* {Lu12}[Al7Sc1](Ga8Al4)O48:Ce: PBEsol lattice constant of the host 11.969 Å